rev-vdW-DF2 run on Bi2PTe3IBr2 (Cm) finished: formation energy per atom = -0.3 eV per atom
DFT-r2SCAN run on CdZnSi2As4 (I-4) finished: magnetization M = 0.0 Bohr magnetons per atom